The F$_\text{O}$ defect in alpha-Al$_{2}$O$_{3}$ was studied in r2SCAN with HSE06 band edges (remark: a charge may not be stable; a further charge may be stable; this method missed its lab check), where its most positive stable charge equals 1 e and its lowest stable defect charge state equals -1 e. H atom loss from gaseous TaHCl$_{4}$ to form TaCl$_{4}$ was studied in B2GP-PLYP-D3(BJ)//ωB97X-D3(BJ) (remark: not checked against measurements), where its bond cleavage energy at 0 K equals 2.45 eV. Within transition-state theory on PBE0-D3(BJ), the gas-phase reaction SiMe(NMe2)3 + H2O → Si(NMe2)3(OH) + CH4 (remark: not checked against measurements; the barrier from the reactants' complex may be much higher) is found to have a log10 of the pseudo-first-order rate constant in s⁻¹ at 100 Pa of co-reactant and 200 °C of -20.1, a log10 of the pseudo-first-order rate constant in s⁻¹ at 100 Pa of co-reactant and 300 °C of -16.3 and a log10 of the pseudo-first-order rate constant in s⁻¹ at 100 Pa of co-reactant and 400 °C of -13.6. Within ωB97M-V//r2SCAN+rVV10, acetone adsorbed on dried amorphous SiO2, with strained, exposed Si and 1.4 free OH per nm² (non-dissociative adsorption, θ = 0.69 nm⁻²) (remark: the same calculation in r2SCAN+rVV10 missed its lab check; one small patch, and a learned potential made the glass; the surface is metastable, as it has a lower form; at best metastable, as a reacted form is lower in r2SCAN+rVV10) is found to have an electronic adsorption energy ΔE$_{ads}$, exothermic negative of -1.38 eV. Within r²SCAN, an O atom (bonded to 2 In, 1 Ga and 1 Zn; 3.20 Å from the defect) at an O vacancy (charge 0; the missing O was bonded to 1 In, 1 Ga and 2 Zn; nearest metals Ga at 1.8 Å, In at 2.3 Å, Zn at 2.5 Å, Zn at 2.5 Å and Zn at 3.2 Å) in non-crystalline InGaZnO$_{4}$ (remark: such values missed their lab check; a learned potential made the glass) is found to have a nuclear quadrupole coupling constant C_Q of ¹⁷O of 3.41 MHz and an EFG asymmetry parameter η of 0.41. Within RPBE, an individual Ge atom on the (0001) surface of Co is found to have a shortest adatom–Co bond length at the saddle point of the hop with the lowest activation energy of 2.33 Å, a transition-state height above the clean surface's topmost atom, for the lowest-barrier hop of 1.91 Å, a Bader charge at the transition state of the lowest-barrier hop of 0.13 e and an abs(m$_{s}$) of the adatom from Hirshfeld partitioning, saddle point of the lowest-barrier hop of 0.23 Bohr magnetons. Within HSE06 on r2SCAN+rVV10 geometries, Ba-doped m-HfO$_{2}$ (P21/c), 3.12 cat% Ba, with 1.56% compensating O vacancies (coherent with the (001) plane of the polar phase at -2% biaxial strain, in its own most stable orientation, one SQS supercell (Hf$_{31}$BaO$_{63}$)) (remark: not checked against measurements) is found to have an energy relative to the polar orthorhombic Pca2_1 film of -39.7 meV per formula unit. the reaction cyclo[CH(SiI3)CHCHCHCH]* → cyclo[CH(SiI2)CHCHCHCH]* + I* on Si-terminated C49-TiSi2(021) (axes a < c < b) was studied in r2SCAN+rVV10//rev-vdW-DF2 (remark: not checked against measurements), where its reaction energy at infinite separation of the adsorbed species equals -1.09 eV. the gas-phase reaction TiBr3 → TiBr2 + Br was studied in a collision-limit estimate on PBE0-D3(BJ) (remark: not checked against measurements), where its log10(k∞,max/s⁻¹) at 200 °C equals -23.4, its log10(k∞,max/s⁻¹) at 300 °C equals -16.4 and its log10(k∞,max/s⁻¹) at 400 °C equals -11.5. Within r2SCAN+rVV10, m-phase ZrO$_{2}$ (P21/c), Ge dopant at 3.12% of cation sites, non-charge-compensated O vacancies at 3.12% of O sites (fully relaxed Zr$_{31}$GeO$_{62}$ supercell, one special quasi-random structure) is found to have a mass density ρ of 5.757 g/cc and an effective infrared-active mode frequency of 351 1/cm. the gas-phase ion-pair formation e⁻ + BaMe → Ba⁺ + CH3⁻ + e⁻ was studied in B2GP-PLYP-D3(BJ)//ωB97X-D3(BJ) (remark: not checked against measurements), where its thermochemical threshold at 0 K equals 6.91 eV. gaseous SnH⁻ (triplet, anion of: tin monohydride) was studied in B2GP-PLYP-D3(BJ)//ωB97X-D3(BJ) (remark: the singlet is spin-contaminated, so the true gap is probably about twice this), where its relative electronic energy of the singlet (triplet = 0) equals 0.22 eV. Within HSE06 on r2SCAN+rVV10 geometries, rutile TiO2 ((110) film clamped to the lattice of MoO2, space group Imma) (remark: not checked against measurements) is found to have a computed electronic band gap of 3.60 eV. CH$_{3}$CH(a) → CH$_{3}$C(a) + H(a) on the Mo(110) facet was studied in optB88-vdW//rev-vdW-DF2 (remark: the same calculation in rev-vdW-DF2 missed its lab check), where its transition-state energy relative to the adsorbed reactant equals 0.20 eV. Ti on Si's site in Si2N2O (Cmc21) (charge -1, spin 1/2, about C1 symmetry, nucleus: Si with 1 O at 1.64 Å and 3 N at 1.67 to 1.74 Å, 3.09 Å from the atom with the most spin) was studied in HSE (remark: the isotropic part lacks core polarization), where its smallest-magnitude principal value of the ²⁹Si hyperfine tensor equals -31.4 MHz, its ²⁹Si principal hyperfine coupling constant (intermediate in magnitude) equals -31.9 MHz and its ²⁹Si principal hyperfine coupling constant of largest magnitude equals -36.7 MHz. Within r2SCAN+rVV10//rev-vdW-DF2, the elementary step cyclo[CCH(O)CH$_{2}$CH$_{2}$CCHCH$_{2}$CH]* → cyclo[CCH(O)CH$_{2}$CH$_{2}$CCHCHCH]* + H* on the Rh(111) surface (remark: the same calculation in rev-vdW-DF2 missed its lab check; the slab's lower magnetic state isn't used) is found to have a transition-state energy relative to the adsorbed reactant of 0.51 eV. Within r²SCAN, oxygen vacancy near the a-HfO$_{2}$/a-InGa$_{3}$Zn$_{2}$O$_{8}$ interface (6.3 Å from interface 2 in a-InGa$_{3}$Zn$_{2}$O$_{8}$, coordinated by 3 Ga and 1 Zn) (remark: one site in one model; shallow levels aren't counted; a nearby site is lower; a lower state of another sort isn't counted; a lower structure may be missing) is found to have a preferred charge state for a Fermi level at the valence band top of amorphous InGa$_{3}$Zn$_{2}$O$_{8}$ of 2 e and an equilibrium charge state at E$_{F}$ = E$_{C}$ in a-InGa$_{3}$Zn$_{2}$O$_{8}$ of 0.00 e. RuLaGe$_{3}$ (I4mm, no. 107) (crystal structure from r2SCAN) was studied in LAK + Boltzmann transport with a constant relaxation time (remark: the same calculation in r2SCAN missed its lab check on Hall coefficients for a constant mean free path), where its ordinary Hall coefficient R$_{0}$ at 295 K in a weak field parallel to a (negative for electron-like carriers) equals 1.92 ×10⁻¹⁰ m³/C, its normal Hall coefficient at 295 K in a weak magnetic field parallel to c (negative for n-type conduction) equals 3.49 ×10⁻¹⁰ m³/C and its ordinary Hall coefficient R$_{0}$ in the weak-field limit at 295 K, averaged over directions (negative for electron-like carriers) equals 2.44 ×10⁻¹⁰ m³/C. Within rev-vdW-DF2, CH$_{2}$CCCCH$_{2}$/CoSi$_{2}$(110) with mixed Co/Si termination (remark: this method missed its lab check) is found to have an adsorbate binding energy (negative = attractive) of -3.30 eV and a formation energy referenced to gas-phase CH$_{4}$ and H$_{2}$ of 5.85 eV. CF4 adsorbed on fluorinated monoclinic HfO2(001), with 7.6 bridging F per nm² (coverage 0.95 per nm², intact) was studied in ωB97M-V//r2SCAN+rVV10 (remark: not checked against measurements; one of several forms of this termination; the surface is metastable, as it has a lower form), where its electronic adsorption energy ΔE$_{ads}$, exothermic negative equals -0.39 eV. Within HISS, one added water molecule (whole or as two hydroxyls) in amorphous In-Ga oxide (In:Ga = 1:1) (at a site beside a void where it rests at charge 0 as two hydroxyls, with O bonded to Ga at 1.86 Å, In at 2.05 Å, and O bonded to In at 2.12 Å, In at 2.17 Å, Fermi level at the conduction band minimum, against water vapour) (remark: a learned potential made the glass; not checked against measurements, and a related check on crystals missed; without dispersion; one site in one model; includes a lasting rearrangement of the glass) is found to have a formation energy of the defect in the 0 charge state of -1.29 eV. Within ωB97M-V//ωB97X-D3(BJ), electron-impact cracking of WS$_{3}$ gas to WS$_{2}$⁺ + S + 2e⁻ (remark: not checked against measurements) is found to have a thermochemical threshold at 0 K of 12.71 eV. Ni(CO)$_{3}$(ads) on the mixed Ni–Si termination of NiSi(010) (unit cell edges b < a < c) was studied in rev-vdW-DF2 (remark: this method missed its lab check), where its formation energy ΔE$_{f}$ with respect to solid nickel and gaseous CH$_{4}$, H$_{2}$O and H$_{2}$ equals 4.28 eV. Within GGA-PBEsol, F on O's site in a stack of amorphous Al2O3 between Pt(111) electrodes (2.5 Å from the electrode's outer plane at interface 1, at a site bonded to 2 Al + 1 Pt, 9.9×10¹³ per cm²) (remark: one site in one model; only its sign was checked against measurements) is found to have an electron injection barrier shift (positive = EWF increase) of -0.13 eV.